First-principles data

[r2SCAN] Sc2TiO5 in Cmcm (remark: without LO-TO splitting): highest optical phonon frequency at Γ = 780 cm-1
[r2SCAN] PbOHBr in Pnma, orthorhombic: calculated smallest same-k valence-to-conduction gap with SOC = 3.27 eV
[r²SCAN+rVV10] CuAu-ordered CuAlSe2 in P-4m2, at 300 K: grain-interior phonon thermal conductivity parallel to a at 100 nm grain size = 2.1 W/mK, intragranular κ_lat along the b axis (grain size 100 nm) = 2.1 W/mK, κL along c in a single 100 nm grain = 0.39 W/mK
[r2SCAN] Sc2Li3Na3F12 garnet: 1D u_rms(Na) at 0 K = 0.071 angstrom, 1D u_rms(Li) at 0 K = 0.081 angstrom, 1D u_rms(Sc) at 0 K = 0.046 angstrom, 1D u_rms(F) at 0 K = 0.068 angstrom
[r2SCAN] Sr2Cu(PO4)2 in C2/m: maximum phonon frequency = 1173 cm-1, highest Γ-point LO phonon wavenumber = 1163 cm-1, first moment of the normalized phonon density of states = 442 cm-1, ΘD from the first moment of the phonon DOS = 848 K, maximum phonon gap = 279 cm-1, E_ZPE = 82.2 meV per atom
[r2SCAN] SrAsO3 in P1, triclinic, calculated at 300 K: a-axis lattice thermal conductivity = 1.0 W/mK, lattice thermal conductivity along [010] = 1.0 W/mK, κL,c = 1.5 W/mK
[r²SCAN+U and HSE06] TiK2F5 in Pnma, orthorhombic: ε(0) = 7.6
[HSE06 with spin–orbit coupling] Sn2ZrSe4 in Pbam, orthorhombic, hole transport: maximum power factor divided by relaxation time at 300 K = 5.7 ×10¹⁰ W/(m K² s), maximum power factor divided by relaxation time at 600 K = 16 ×10¹⁰ W/(m K² s), maximum power factor divided by relaxation time at 900 K = 27 ×10¹⁰ W/(m K² s)